According to r²SCAN+rVV10, Va(Ga)⁰ (next to 4 Fe and 6 Ga) in monoclinic Ga7Fe5Zr [C2] (simulation box of 26 atoms) has a DOS near EF (about ±0.4 eV) of 0.498 states/eV per atom, a DOS spin polarization near EF of -20.22 %, a net μ_spin per cell of 23.25 μB and a largest single-site spin moment (m_max) of 2.713 μB. At the GGA-PBEsol level, tetragonal MoW2ZrN2 [P4mm] shows a DOS near EF (about ±0.4 eV) of 0.624 states/eV per atom, a Voigt–Reuss–Hill shear modulus of 91.77 GPa, an isotropic Young's modulus in the Voigt–Reuss–Hill (VRH) scheme of 247.0 GPa, an elastic stiffness c11 of 424.9 GPa, an elastic stiffness c12 of 270.9 GPa and an elastic stiffness c13 of 207.8 GPa.